compound & symmetry & theory & result \\
\hline
triclinic C₂₂H₁₆Cl₂CuN₈O₈ & No. 2 & r2SCAN+rVV10 & magnetic moment 0.0 μ_B/atom \\
Y2Pd6P & Fm-3m & r2SCAN & 450 nm reflectance 53 %; 550 nm reflectance 43 %; 633 nm reflectance 32 %; 650 nm reflectance 31 % \\
tetragonal Ti₂Pd₂InSb & No. 122 & r2SCAN & mean Bader atomic volume of titanium 11.8 Å³; mean Bader atomic volume of palladium 23.0 Å³; mean Bader atomic volume of indium 22.3 Å³; mean Bader atomic volume of antimony 25.6 Å³ \\
orthorhombic Pt₃Ga₂Sb & No. 63 & r2SCAN & product of resistivity and electron mean free path along the least favourable axis 15.5 ×10⁻¹⁶ Ω m² \\
triclinic C₁₀H₁₆N₂O₇ & No. 1 & r2SCAN with spin–orbit coupling & spin-splitting energy ΔE (VB) 0.00 meV; conduction band spin-splitting energy 0.00 meV \\
orthorhombic TlCe₂Se₆ & No. 71 & r2SCAN+rVV10 & computed band gap of the insulating spin channel 1.12 eV \\
LaY2In9 & P4/mmm & r2SCAN & shear elastic modulus 29.4 GPa; Young's modulus E 75.5 GPa; lateral contraction ratio ν 0.28; crystallographic density Dx 7.36 g cm⁻³; bulk modulus (K) 58.5 GPa; universal anisotropy factor AU 0.02 \\
rhombohedral BaSeF₆ & No. 166 & r2SCAN & mh (∥ ab) 3.6 mₑ; c-axis hole effective mass 1.3 mₑ \\